cubic ScPb2TaO6 (Fm-3m), at 3 GPa / r2SCAN / average electron effective mass 0.29 m₀
ZrTi2GeO8 (Cm) / GLLB-SC / average electron effective mass 1.54 m₀
WMoSSe3 (C2/m) / rev-vdW-DF2 (remark: doubtful) / average electron effective mass 0.55 m₀
chalcopyrite-type CuPN₂ / mBJ / average electron effective mass 0.43 m₀
tetragonal HgK₂SiTe₄ (#121) / HSE06 / average electron effective mass 0.34 m₀
monoclinic C₂H₄N₂Te₂ (#14) / HSE06+D3 / average electron effective mass 1.05 m₀
tetragonal CdRbCl₂Br (#123), -1% [001] uniaxial strain / PBEsol / average electron effective mass 0.21 m₀
tetragonal CuKC₂ (#123) / MGGAC / average electron effective mass 0.54 m₀
trigonal ordered Ga₀.₈₇₅Al₀.₁₂₅S (#156) / HSE06+D3 / average electron effective mass 0.70 m₀
SnClI (Pnma) / GLLB-SC / average electron effective mass 0.50 m₀
orthorhombic ordered Cd₀.₆Hg₀.₄S (#44) / PBEsol (remark: doubtful: the gap is so narrow that the bands may be inverted) / average electron effective mass 0.04 m₀
chalcopyrite CuBSe₂, pressurized to 3 GPa / HSE06 / average electron effective mass 0.38 m₀